First-principles data

r²SCAN gives HfSiGe2O8 (space group C2/m) (remark: doubtful) a lattice thermal conductivity (κxx + κyy + κzz)/3 at 300 K of 6.098 W m⁻¹ K⁻¹ and a mean phonon thermal conductivity κph at 300 K, excluding phonon-isotope scattering of 6.136 W m⁻¹ K⁻¹.